{"compound": "CdGa2Ge2Te2Cl2", "space_group": "P-3m1", "method": "r2SCAN+D4", "formation energy from the elements [eV/atom]": -0.65}
{"compound": "NaGaTe2", "space_group": "I4/mcm", "method": "HSE06+D3", "formation energy from the elements [eV/atom]": -0.72}
{"compound": "SrRhPb3", "space_group": "I4mm", "method": "PBEsol", "formation energy from the elements [eV/atom]": -0.30}
{"compound": "CrSeI", "space_group": "P4_2/mmc", "method": "r2SCAN", "formation energy from the elements [eV/atom]": -0.72}
{"compound": "LiAlSb", "space_group": "P-3m1", "method": "r2SCAN+rVV10", "formation energy from the elements [eV/atom]": -0.35}
{"compound": "CsKSn2F6", "space_group": "R3", "method": "r2SCAN+rVV10", "formation energy from the elements [eV/atom]": -2.69}
{"compound": "La5MgAl2", "space_group": "Amm2", "method": "PBEsol", "formation energy from the elements [eV/atom]": -0.19}
{"compound": "ZnAlSbSe", "space_group": "Pmm2", "method": "HSE06", "formation energy from the elements [eV/atom]": -0.56}
{"compound": "CaMgAl", "space_group": "Imma", "method": "r2SCAN", "formation energy from the elements [eV/atom]": -0.21}
{"compound": "Li4SrP2", "space_group": "R-3m", "method": "r2SCAN", "formation energy from the elements [eV/atom]": -0.96}
{"compound": "CsClF4", "space_group": "I4/mcm", "method": "HSE06", "formation energy from the elements [eV/atom]": -1.41}
{"compound": "Bi2Sn3Se6", "space_group": "C2/m", "method": "r2SCAN+rVV10", "formation energy from the elements [eV/atom]": -0.42}
{"compound": "PaNi4InH", "space_group": "F-43m", "method": "r2SCAN", "formation energy from the elements [eV/atom]": -0.29}
{"compound": "Dy2Sc3S6", "space_group": "P-31c", "method": "r2SCAN", "formation energy from the elements [eV/atom]": -2.20}
{"compound": "CsRbSnClF3", "space_group": "Pnma", "method": "r2SCAN+rVV10", "formation energy from the elements [eV/atom]": -2.58}
{"compound": "Rh2PtSn", "space_group": "P4/mmm", "method": "r2SCAN", "formation energy from the elements [eV/atom]": -0.33}